Q: What does r2SCAN on r2SCAN+rVV10 geometries give for a surface Hf atom (bonded to 3 O and 4 F, and to N of the adsorbate; 2.6 Å below the adsorbate-free surface's top heavy atom) beside intact adsorbed SiMe2(NMe2)2 on a-HfO₂ with F coverage of 6.7 nm⁻² (0.84 nm⁻² coverage) (remark: one small patch, and a learned potential made the glass; the surface is metastable, as it has a lower form)?
A: The net Bader charge of the hafnium atom in the ground state is 2.70 e and the final-state Bader charge of Hf, including the core-hole charge is 2.85 e.

Task: estimate the HSE06-D3//r2SCAN+rVV10 result for CH4 adsorbed on hydroxylated α-Al2O3(0001), with 5.1 terminal OH and 5.1 bridging OH per nm² (coverage 0.73 per nm², intact) (remark: not checked against measurements).
Answer: ΔE_ads (negative means binding) -0.18 eV

Q: What does PBEsol on HSE06 geometries give for a W–Y defect pair (W(Hf)–Y(Zr)) in HfZrO₄ (space group Pc, #7) (polar orthorhombic phase, Hf and Zr on alternating (001) planes, -1 charge state, spin S = 1, ≈C1 symmetry)?
A: The net unpaired spin on all hafnium atoms combined is 0.05 electrons, the net unpaired spin on all oxygen atoms combined is 0.48 electrons, the net unpaired spin on all tungsten atoms combined is 1.37 electrons, the net unpaired spin on all yttrium atoms combined is 0.01 electrons and the net unpaired spin on all zirconium atoms combined is 0.10 electrons.

Task: estimate the optB88-vdW//rev-vdW-DF2 result for Si₂Cl₆* dissociation to SiCl₂SiCl₃* + Cl* on the CoSi₂(110) surface exposing both Co and Si (remark: not checked against measurements).
Answer: surface reaction energy ΔE, each adsorbate in its own cell -1.11 eV

Task: estimate the optB88-vdW//rev-vdW-DF2 result for the reaction Ir(EtCp)(chd)* + H* → Ir(chd)* + EtCpH* on Ir(100) (EtCpH: 1-ethylcyclopentadiene, chd: 1,3-cyclohexadiene) (remark: this method puts whole depositions too far uphill; an adsorbed state has a lower form, perhaps behind a barrier).
Answer: surface reaction energy ΔE, each adsorbate in its own cell -3.37 eV

Q: What does rev-vdW-DF2 give for the surface reaction Rh(cyclo[CCHCHCHCH])(CO)₂_ads → Rh(CO)₂_ads + cyclo[CCHCHCHCH]_ads on Rh(100) (remark: this method puts whole depositions too far uphill; an adsorbate's ring lies on the surface, and has nearly left its metal)?
A: The surface reaction energy ΔE, each adsorbate in its own cell is 0.59 eV.

Task: estimate the r²SCAN result for In diffusion along the Σ3 (112)[1-10] symmetric tilt grain boundary in bcc Mo (remark: this method missed its lab check).
Answer: excess energy of In on a substitutional site over the most favorable In configuration there 0.00 eV and substitutional indium–molybdenum vacancy pair energy relative to the most stable indium state there 2.16 eV

Task: estimate the optB88-vdW//rev-vdW-DF2 result for the breakup of surface-bound CH₃OH into an adsorbed CH₃O fragment and one hydrogen adatom on the scandium/silicon-terminated (010) face of ScSi (c the shortest axis, b the longest) (remark: not checked against measurements).
Answer: surface reaction energy ΔE, each adsorbate in its own cell -1.41 eV

Q: What does spin-polarized r2SCAN+rVV10 on geometries relaxed without spin give for the short-circuited RuO₂(100)/Pca2_1-Hf₀.₅Zr₀.₅O₂(001)/RuO₂(100) heterostructure with each electrode terminated by its O plane (8 cation planes thick, ordered alloy, rutile RuO2 strained to fit the film, abrupt single-domain model, polarization counted from cubic fluorite, with 1/2 H added for each outermost cation at its top interface, polarized away from the top interface) (remark: not checked against measurements; an energy is sensitive to spin; the reference film became distorted at an interface; includes any change in the interface's reconstruction)?
A: The ΔE relative to the stoichiometric interface, H₂ reference at 0 K, uncorrected is -1.31 eV per H added.

Task: estimate the rev-vdW-DF2//r2SCAN+rVV10 result for the ligand transfer O* + TiF4 → O-TiF3* + F*, which hands F to a top Mg atom (originally bonded to 5 O) on clean MgO(100) surface (1.41 nm² surface cell) (remark: not checked against measurements; a higher saddle may lie on the way; the saddle may be that of another motion).
Answer: reaction barrier with respect to the adsorbed reactant 2.05 eV, E_TS relative to the separated reactants 0.13 eV and reverse activation barrier, E_a,rev 0.00 eV

Task: estimate the HISS result for an O vacancy with added N near the interface of HfO2/SiO2 on Si0.75Ge0.25(001) strained to Si (in amorphous SiO₂, 0.1 Å from interface 1, where SiO₂ meets the top (001) surface of Si₀.₇₅Ge₀.₂₅) (remark: one site in one model; not checked against measurements).
Answer: passivation reaction energy relative to N₂ molecules, with the Fermi level at Si₀.₇₅Ge₀.₂₅ midgap (negative if exothermic) -0.67 eV and passivation energy using NH₃, liberating 3/2 H₂, negative when exothermic, with E_F at gap centre of Si₀.₇₅Ge₀.₂₅ 0.55 eV

Q: What does ωB97M-V/SMD//B3LYP-D4 give for the aqueous cleavage of the Si-O bond of Si(OH)F2-OSi(OH)3 (a cluster model of SiO2) by H2F3⁻ (3 further explicit waters, etchant at 1 mol/L, associative path) (remark: this method missed its lab check)?
A: The ΔG(separated reactants → adduct IM3) at 25 °C is -33.3 kJ mol⁻¹, the free energy of the H-transfer transition state TS4 relative to the isolated reactants at 25 °C is -25.6 kJ mol⁻¹, the G(INT4, adduct) − G(separated reactants) at 25 °C is -27.2 kJ mol⁻¹, the relative Gibbs free energy of TS5 vs. separated reactants (Si–O cleavage with H transfer, 25 °C) is -15.6 kJ mol⁻¹ and the ΔG of the product complex vs. separated reactants (25 °C) is -24.8 kJ mol⁻¹.